Calculated properties

1. glassy InGaZnO4, O atom (bonded to 2 In and 1 Ga; 2.86 Å from the defect) at an O vacancy (charge +2; the missing O was bonded to 3 In; nearest metals In at 2.1 Å, In at 2.2 Å, In at 2.2 Å, Zn at 3.0 Å and In at 3.2 Å): LAK on r2SCAN geometries (remark: such values missed their lab check; a learned potential made the glass) ¹⁷O quadrupole coupling constant (C_Q) 4.93 MHz
2. amorphous In-Ga-Zn oxide (In:Ga:Zn = 2:1:1), O atom (bonded to 2 In and 1 Zn; 2.89 Å from the defect) at an O vacancy holding one H (charge -1; as H on metal; the missing O was bonded to 2 Ga and 1 Zn; nearest metals Ga at 1.7 Å, Ga at 1.9 Å, Zn at 2.4 Å, Ga at 2.6 Å and Ga at 3.7 Å): r²SCAN (remark: such values missed their lab check; a learned potential made the glass; the structure isn't a minimum in HSE06; metals trap two of the electrons, and in HSE06 such forms are almost never as stable as charge +1) ¹⁷O quadrupole coupling constant (C_Q) 4.89 MHz, EFG asymmetry parameter η 0.43